Task: estimate the PET-OMAD-S (machine-learned potential) result for half-Heusler MgAuSn (F-43m).
Answer: G_VRH 30.82 GPa, isotropic Young's modulus in the Voigt–Reuss–Hill (VRH) scheme 80.93 GPa, elastic tensor component C11 104.7 GPa, elastic tensor component C12 55.63 GPa, elastic tensor component C44 35.89 GPa and Poisson's ratio ν_H in the Hill approximation 0.313

Q: What does DFT (LDA) give for GeSi11 (Cm) (biaxial ε_∥ = -2.4%, (001) plane)?
A: The strain energy E_s is 14.30 meV/atom and the average in-plane normal stress (+ tensile, − compressive) is -4.966 GPa.